We ran RPBE on interstitial O at the (101) twin boundary in MnP-type NiSi (one solute atom per 1.01 nm²) (remark: not checked against measurements; the fracture surfaces are metastable) and found that its Rice-Wang change in the work of separation per solute atom (negative if embrittling) (solute at its most stable site on either fracture surface) is -1.60 eV.

When a C atom (bonded to O and Mo; one of 6 alike) of intact adsorbed Mo(CO)6 on hydroxylated monoclinic (-111) HfO2 with surface densities of 2.3 × 10¹⁴ cm⁻² terminal OH, 2.3 × 10¹⁴ cm⁻² bridging OH and 2.3 × 10¹⁴ cm⁻² H2O (adsorbate coverage of 0.76 per nm²) is calculated with r²SCAN+rVV10, the bond length C-O is 1.14 Å, the bond length C-Mo is 2.06 Å and the height above the adsorbate-free surface's top heavy atom is 2.4 Å.

We ran DD-PBE0 + transition-state theory with r²SCAN prefactors on interstitial H in amorphous In-Si oxide (In:Si = 5:1) (155-atom sample no. 5) (remark: a learned potential made the glass; the activation energy is too high, to judge by measurements on In-Ga-Zn oxides) and found that its log10 of the defect's diffusivity in cm²/s (charge +1, at 100 °C) is -17.1, its log10 of the defect's diffusivity in cm²/s (charge +1, at 200 °C) is -13.8, its log10 of the defect's diffusivity in cm²/s (charge +1, at 300 °C) is -11.6 and its log10 of the defect's diffusivity in cm²/s (charge +1, at 400 °C) is -10.1.

We ran r2SCAN meta-GGA on a Ga atom (bonded to 5 O; 3.36 Å from the defect) at interstitial H (charge -1; as H on metal; nearest metals Ga at 1.6 Å, Ga at 2.2 Å, Ga at 2.6 Å, In at 2.8 Å and Ga at 3.1 Å) in amorphous In-Ga oxide (In:Ga = 1:2) (remark: not checked against measurements; a learned potential made the glass; usually not the lowest form at this charge; without the cell's charged background, about 0.2 eV higher per unit of positive charge; with the core hole its sign may differ) and found that its initial-state Ga 1s binding-energy shift (relative to its element's mean in the defect-free film) is -0.15 eV and its initial-state Ga 1s binding-energy shift (relative to the same atom without the defect) is -0.01 eV.

When an O atom (in C5H7O2; bonded to C, and to Al of the surface; accepting an H bond from O; O-C 1.28 Å, O-surface Al 1.99 Å) of reacted acetylacetone (enol) (split into C5H7O2 (on Al) and H (on O)) on hydroxyl-terminated alpha-Al2O3(1-102) with 4.1 terminal and 4.1 bridging OH groups per square nanometer (adsorbate coverage of 0.82 per nm²) is calculated with r²SCAN+rVV10 (remark: other products may be lower), the hydrogen-bond length from H to its acceptor (accepted from O) is 1.51 Å and the height above the adsorbate-free surface's top heavy atom is 0.0 Å.

When the reaction TaCp(NH)(CO)2* → TaCp(CO)2* + NH* on N-terminated ε-TaN(10-11) is calculated with RPBE//rev-vdW-DF2 (remark: this method puts whole depositions too far uphill; a pose with a barely broken bond is lower), the reaction energy (each species adsorbed separately) is -0.48 eV.

When P substituting for Si complexed with H in an interstitial position (P(Si)–H(i)) in tetragonal hafnium silicate (I41/amd, tetragonal) (charge -1, spin 1/2, about C1 symmetry, nucleus: Si with 4 O at 1.63 to 1.64 Å, 3.32 Å from the atom with the most spin) is calculated with r²SCAN on HSE06 geometries (remark: this charge is never the stable one), the net spin on the atom (in its Voronoi cell) is 0.018 electrons.

When layered hexagonal (held flat) Al0.75Sc0.25N with C on 2.08% of the anion sites and O on 2.08% of the anion sites (stress-free, one quasi-random Al36Sc12CN46O cell) is calculated with DFT-LDA (remark: not checked against measurements), the energy relative to the wurtzite phase is 69.4 meV per formula unit.

When the band of the in-plane vibration of H bonded to three Mo (mixed with the up-and-down vibration of H bonded to three Mo; the higher in wavenumber of 2 such; one mode per cell) at the reacting site after the step NH3 → NH2* + H* (NH3 dissociates at a bond to H) on O/Mo(110) (2×1), 0.5 ML in threefold hollow sites (cell covering 1.1 square nanometres) is calculated with rev-vdW-DF2 (remark: such values missed their lab check in r2SCAN+rVV10; the product may have lower forms), the harmonic wavenumber is 820 cm-1.

When an O atom (bonded to H and C, and to Ir of the surface) of intact adsorbed tBuOH on Ir(111) (clean surface) (adsorbate coverage of 0.98 per nm²) is calculated with PBEsol ΔSCF on r²SCAN+rVV10 geometries (remark: not checked against measurements), the core-level O 1s binding-energy shift (relative to O bonded to H and C in gaseous tBuOH, after adding the adsorbate-free surface's work function) is -0.29 eV.

When a near-interface H interstitial at coherently strained In0.5Ga0.5P on GaAs(001) (depth 0.4 Å in GaAs from interface 1, P-bonded (1) at charge +1, Ga-bonded (1) at charge -1) is calculated with TASK (remark: one site in one model; its depth differs with its charge; the same calculation in HSE06 missed its lab check), the effective correlation energy U (charge 0) is -0.87 eV.

When an O vacancy (charge 0; 0.6 Å into the amorphous InGaZn4O7 from the interface; nearest its centre are Ga at 1.5 Å, Hf at 2.0 Å and Zn at 2.0 Å) in a stack of amorphous InGaZn4O7 capped with amorphous HfO2 is calculated with PBEsol on HSE06 geometries (remark: atoms' shifts narrowly missed their lab check; one small model of the interface), the initial-state O 1s binding-energy shift caused by the defect (mean over 2 atoms 3.0 Å from the defect's centre, the lower in value of 2 sorts there) is -0.26 eV, the initial-state O 1s binding-energy shift caused by the defect (mean over 2 atoms 3.0 Å from the defect's centre, the higher in value of 2 sorts there) is 0.04 eV, the initial-state Zn 2p binding-energy shift caused by the defect (one atom 3.1 Å from the defect's centre) is 0.12 eV, the initial-state O 1s binding-energy shift caused by the defect (one atom 3.2 Å from the defect's centre, the lower in value of 2 sorts there) is -0.04 eV, the initial-state O 1s binding-energy shift caused by the defect (one atom 3.2 Å from the defect's centre, the higher in value of 2 sorts there) is 0.06 eV and the initial-state Hf 4f binding-energy shift caused by the defect (one atom 3.5 Å from the defect's centre) is 0.00 eV.

When an O atom (bonded to 3 In and 1 Ga; 2.56 Å from the defect) at interstitial H (charge -1; as a hydroxyl; nearest metals In at 2.6 Å, Zn at 2.8 Å, In at 2.8 Å, In at 2.9 Å and In at 3.0 Å) in non-crystalline In–Ga–Zn oxide with [In]:[Ga]:[Zn] = 3:1:1 is calculated with r2SCAN meta-GGA (remark: not checked against measurements; a learned potential made the glass; it may ionize in a larger cell; metals trap two of the electrons, and in HSE06 such forms are almost never as stable as charge +1; includes a lasting rearrangement of the glass; without the cell's charged background, about 0.2 eV higher per unit of positive charge; with the core hole its sign may differ), the initial-state O 1s binding-energy shift (relative to its element's mean in the defect-free film) is -0.30 eV and the initial-state O 1s binding-energy shift (relative to the same atom without the defect) is -0.11 eV.

We ran rev-vdW-DF2 on the reaction SiH2Cl2* → SiH2Cl* + Cl* on Si-terminated C54-TiSi2(111) precovered with 3.9 (Cp) per nm² (1.82 nm² of surface per periodic cell) (remark: this method missed its lab check on clean surfaces' barriers; the layer has a lower arrangement that the search missed; the barrier may be too high, as the path starts above the reactants' lowest state; only an estimate, as no saddle converged; it binds differently on the clean surface; the clean surface's cell may differ in width; the clean surface's value is doubtful; further bonds break past the saddle) and found that its energy of the transition state less that on the clean surface, both relative to the gas is 1.20 eV.

When the elementary step *NiCl2 + *BH2 → *NiCl + *BH2Cl on the Ni(111) surface is calculated with RPBE//rev-vdW-DF2 (remark: only an estimate, as no saddle converged), the activation barrier from the separately adsorbed reactants is 0.44 eV.

When a Zn atom (neighbours O at 1.97, 1.99 and 2.00 Å; H at 1.71 Å; nearest metal Ga at 3.06 Å; 1.71 Å from the defect) at interstitial H (charge -1; as H on metal; nearest metals Zn at 1.7 Å, In at 1.8 Å, In at 2.6 Å, In at 3.3 Å and Ga at 3.7 Å) in non-crystalline In–Ga–Zn oxide with [In]:[Ga]:[Zn] = 3:2:1 is calculated with HSE06 ΔSCF on r²SCAN geometries (remark: not checked against measurements; a learned potential made the glass; usually not the lowest form at this charge; without the cell's charged background, about 0.2 eV higher per unit of positive charge), the core-level Zn 2p binding-energy shift (relative to its element's mean in the defect-free film) is 0.26 eV.

We ran RPBE//r²SCAN+rVV10 on the reaction C2H5* + H* → C2H6(g) (recombinative desorption) at two top atoms that face each other across a trough (In-C2H5 and N-H) on otherwise clean InN(10-10) surface (cell cross-section 1.61 nm² parallel to the surface) (remark: not checked against measurements) and found that its reaction energy (to the separated products) is 0.64 eV, its reaction energy (to the adsorbed products, before desorption) is 0.82 eV and its desorption energy of the gaseous product is -0.18 eV.

We ran DD-r²SCAN on C on La's site in hexagonal La2O3 (P-3m1) (net spin 1 μB at charge -4 and 0 μB at charge -5) (remark: the same atoms are lower as another defect; an unsure charge correction; the host also self-traps holes; such values missed their lab check) and found that its vertical emission energy if radiative (hole capture at charge -5) is 3.87 eV and its vertical photoionization energy (hole release from charge -4) is 5.93 eV.

We ran LC-ωPBE-D3(BJ)/SMD//B3LYP-D4 on H3O⁺-mediated Ge–O bond hydrolysis in Ge(OGeH3)2(OH)–OGeH3 (GeO2 cluster model) in aqueous solution (explicit solvation by 3 further H2O, 1 mol dm⁻³ etchant, associative mechanism as an alternative to the lowest route found) (remark: this method missed its lab check; probably too high, as the hydronium must stay beside the bond) and found that its Gibbs energy barrier at 25 °C (largest rise from the reactants or any minimum reached first) is 54.0 kJ/mol.

When CH2CH2OH adsorbed on Ru(0001) precovered with 1.3 hfac per nm² (1.59 nm² cell, hfac: hexafluoroacetylacetonate) is calculated with optB88-vdW//rev-vdW-DF2 (remark: the same calculation in rev-vdW-DF2 missed its lab check on clean surfaces), the formation energy (against CH4(g), H2O(g) and H2(g)) is 0.76 eV.

When SiH2(NHtBu)2 adsorbed on fluorinated rutile SnO2(110), with 4.7 terminal F and 4.7 bridging F per nm² (coverage 0.58 per nm², reacted: its Si on 1 F, rearranged, and in the adsorbate 1 Si-H bond opened and 1 N-H bond formed) is calculated with RPBE-D3//r²SCAN+rVV10 (remark: not checked against measurements; electrons probably enter the slab's conduction band, so it's sensitive to the cell and method; depends on the slab's thickness; other products may be lower), the reactive adsorption energy from the gas (negative if exothermic) is -4.05 eV.

We ran r2SCAN meta-GGA on an O atom (bonded to 2 Ga and 2 Zn; 3.44 Å from the defect) at an O vacancy holding one H (charge +1; as H on metal; the missing O was bonded to 1 Ga and 3 Zn; nearest metals Zn at 1.6 Å, Ga at 2.3 Å, Zn at 2.5 Å, Ga at 3.0 Å and Zn at 3.2 Å) in non-crystalline In–Ga–Zn oxide with [In]:[Ga]:[Zn] = 1:3:6 (remark: such values missed their lab check; a learned potential made the glass) and found that its quadrupole coupling C_Q of ¹⁷O is 3.66 MHz and its field-gradient asymmetry η is 0.59.

When Ge at a substitutional site complexed with Cl in an interstitial position (Ge(Si)–Cl(i)) in silicon (total magnetization (μB): 0 for q = +1, 1 for q = 0) is calculated with r2SCAN meta-GGA (remark: the pair isn't bound at some charges; depends on the cell's size; from an extrapolated curve; such barriers missed their lab check, and real ones can be far lower), the classical capture barrier from the configuration-coordinate curves (electron capture at charge +1) is 0.01 eV.

When Be on Ga's site in wurtzite GaN (P63mc) (charge 0, spin 1/2, about C3v symmetry, nucleus: Ga with 4 N at 1.95 to 1.97 Å, 5.13 Å from the atom with the most spin, mean of 3 alike) is calculated with HSE06 hybrid DFT, the quadrupole coupling eQVzz/h of ⁶⁹Ga is 3.21 MHz, the field-gradient asymmetry η is 0.46, the net spin on the atom (in its Voronoi cell) is 0.002 electrons, the net p spin on the atom (in its PAW sphere) is 0.002 electrons and the net d spin on the atom (in its PAW sphere) is 0.001 electrons.

We ran r2SCAN meta-GGA on an added Ti atom in hexagonal pentatitanium trisilicide (P63/mcm, hexagonal) (kick-out configuration on an Si site) and found that its relaxation volume (192-site supercell) is 18.1 Å³ and its distance from the defect atom to the nearest Ti atom is 2.66 Å.

When the second transition state in the aqueous cleavage of the Si-N bond of Si(OSiH3)2(NH2)-NHSiH3 (a cluster model of silicon oxynitride) by H3PO4 with H3O⁺ (3 further explicit waters, etchant at 1 mol/L, its parts already together, associative path; at this point: H transfer) is calculated with ωB97M-V/SMD//B3LYP-D4, the Si-N Wiberg bond order (bond to the leaving group) is 0.63, the intrinsic atomic orbital charge on the central Si is 1.83 e and the intrinsic atomic orbital charge on the leaving N is -1.05 e.

We ran PBEsol on HSE06 geometries on an O vacancy (charge +1; spin moment 1 μB; 4.8 Å into the amorphous HfO2 from the SiO2/HfO2 interface nearest the channel's upper face; nearest its centre are Hf at 2.0 Å, Hf at 2.2 Å and O at 2.3 Å) in a stack of HfO2/SiO2 gate stack on Si(110) (remark: atoms' shifts narrowly missed their lab check; one small model of the interface) and found that its initial-state O 1s binding-energy shift caused by the defect (one atom 2.8 Å from the defect's centre, the 2nd highest in value of 3 sorts there) is 0.20 eV, its initial-state O 1s binding-energy shift caused by the defect (one atom 2.8 Å from the defect's centre, the highest in value of 3 sorts there) is 0.34 eV, its initial-state O 1s binding-energy shift caused by the defect (mean over 2 atoms 3.0 Å from the defect's centre) is 0.13 eV, its initial-state O 1s binding-energy shift caused by the defect (one atom 3.1 Å from the defect's centre) is 0.00 eV, its initial-state O 1s binding-energy shift caused by the defect (one atom 3.2 Å from the defect's centre) is 0.33 eV and its initial-state Hf 4f binding-energy shift caused by the defect (one atom 3.2 Å from the defect's centre) is 0.07 eV.

When an O atom (neighbours Zn at 1.98 Å (which has 4 O), In at 2.11 Å (6 O), In at 2.14 Å (3 O); 3.4 Å from the defect) at an O vacancy holding one H (charge 0; as H on metal; the missing O was bonded to 2 In and 1 Ga; nearest metals Ga at 1.6 Å, In at 1.7 Å, Ga at 3.3 Å, In at 3.4 Å and Zn at 3.5 Å) in non-crystalline In–Ga–Zn oxide with [In]:[Ga]:[Zn] = 2:1:2 is calculated with HSE06 on r²SCAN geometries (remark: a learned potential made the glass; it may ionize in a larger cell; this form is never the stable one in HSE06), the net s spin on the atom (in its PAW sphere) is 0.005 electrons and the net p spin on the atom (in its PAW sphere) is 0.067 electrons.

We ran DD-r²SCAN on B substituting for Si complexed with the N vacancy (B(Si)–V(N)) in β-silicon nitride (N site in a shell of 3 Si, mean radius 1.73 Å, charge states -1 and -2 with net moments of 1 μB and 0 μB respectively) (remark: one charge is never the lowest (negative U); the pair isn't bound at some charges; one vibration describes it poorly; such values missed their lab check) and found that its Huang Rhys factor (charge -1, from the geometry of charge -2) is 46, its effective phonon energy (charge -1, along the -1/-2 configuration coordinate) is 44 meV, its Huang Rhys factor (charge -2, from the geometry of charge -1) is 34, its effective phonon energy (charge -2, along the -1/-2 configuration coordinate) is 52 meV and its emission width at 0 K (hole capture at charge -2) is 0.58 eV.

We ran PBE0-D3(BJ)//ωB97X-D3(BJ) on the gas-phase dissociative ionization e⁻ + InCl2(iPr-amd) → InCl2 + iPr-amd⁺ (rearranged) + 2 e⁻ (iPr-amd: N,N'-diisopropylacetamidinato) (remark: not checked against measurements) and found that its thermochemical threshold energy at 0 K is 9.11 eV.

When CH2CC* → CH2* + C2* on Al-terminated NiAl(100) is calculated with r²SCAN+rVV10//rev-vdW-DF2 (remark: not checked against measurements), the reaction energy (each species adsorbed separately) is 0.18 eV.

When an O atom (bonded to 1 In and 2 Ga; 3.87 Å from the defect) at an O vacancy with one H 2.3 Å away (charge -1; as H on metal; the missing O was bonded to 1 In, 1 Ga and 1 Zn; the metals nearest to the vacant site are Ga at 1.6 Å, In at 1.8 Å, Zn at 2.6 Å, Zn at 2.9 Å and Ga at 3.4 Å) in non-crystalline In–Ga–Zn oxide with [In]:[Ga]:[Zn] = 2:1:1 is calculated with r2SCAN meta-GGA (remark: not checked against measurements; a learned potential made the glass; metals trap two of the electrons, and in HSE06 such forms are almost never as stable as charge +1; without the cell's charged background, about 0.2 eV higher per unit of positive charge; with the core hole its sign may differ), the initial-state O 1s binding-energy shift (relative to its element's mean in the defect-free film) is 0.10 eV and the initial-state O 1s binding-energy shift (relative to the same atom without the defect) is 0.03 eV.